- HoCuIn (P-62m): DFT-r2SCAN D_calc 9.28 g/cc, energy relative to competing phases -37 meV per atom, DOS at EF 0.35 per eV per atom
- ordered In0.5Al0.5F3 (Fm-3m): RPA on RPBE's orbitals, for r²SCAN's lowest face RPA surface energy 0.93 J/m²
- gallium vanadate (Cmcm): DFT-r2SCAN shear modulus G 64 GPa, Young's modulus (Y) 160 GPa
- CuNiSc4S8 (F-43m), (1 0 0) slab: DFT-r2SCAN γ_surf 0.60 J/m²
- YFe11Ge (P4/nmm): DFT-r2SCAN D_calc 7.33 g/cc, energy relative to competing phases 41 meV per atom, cohesive energy of the solid 4.67 eV atom⁻¹, DOS at EF 0.78 per eV per atom
- La12OCl34 (P-1): DFT-HSE06 calculated band gap 5.77 eV
- BaPaN2 (P63/mmc): r²SCAN+rVV10 total magnetic moment per atom 0.00 Bohr magnetons per atom
- Ti3W3C5N (P63mc), (10-10) slab: DFT-r2SCAN r2SCAN E_ads(N2, molecular) -1.64 eV